Crystal  Space group  Case  Theory  Remark  Substitution energy [eV]
SrTcO3  C2/m  Ga substituting for Tc, 1 in 6  TM  doubtful: it includes the strain energy of another functional's geometry  1.5
In5Ga2Sb7  I-4m2, no. 119  sulfur substituting for antimony (SSb) (site 3 of 4), 1 in 14  PBEsol  -  -0.2
M-type GdTaO4  C2/c  Ir substituting for Ta, 1 in 4  PBEsol  -  9.2
SrRh6Sb3As  P-6m2, no. 187  ruthenium substituting for rhodium (RuRh) (11-fold site), 1 in 18  r2SCAN+rVV10  -  0.6
Ag4Cu5  Cm, no. 8  palladium substituting for copper (PdCu) (site 2 of 5), 1 in 20  PET-OMat-S (machine-learned potential)  -  -0.4
Zr2N2Te  P-3m1, no. 164  tantalum substituting for zirconium (TaZr), 1 in 12  r2SCAN+SOC  doubtful: it includes the strain energy of another functional's geometry  2.0
NbIr  Pmma, no. 51  magnesium substituting for niobium (MgNb) (site 2 of 2), 1 in 12  r2SCAN+SOC  doubtful: it includes the strain energy of another functional's geometry  0.6
MgNi2P2  I4/mmm  Fe substituting for Ni, 1 in 10  MS-PBEl  doubtful: it includes the strain energy of another functional's geometry  0.2
Zr5Ru  P4/mmm, no. 123  yttrium substituting for zirconium (YZr) (site 3 of 3), 1 in 20  r2SCAN  -  0.6
Sr4In2N  I4_1/amd, no. 141  phosphorus substituting for nitrogen (PN), 1 in 4  r2SCAN+D3(BJ)-ATM  doubtful: it includes the strain energy of another functional's geometry  0.4
In4Ga4Se7Te  P1  Tl substituting for In (site 1 of 4), 1 in 8  PET-OMAD-S+D3(BJ) (machine-learned potential)  -  0.6
LaNiAl  P2_1/c, no. 14  silicon substituting for aluminum (SiAl), 1 in 8  HSE06  doubtful: it includes the strain energy of another functional's geometry  -0.6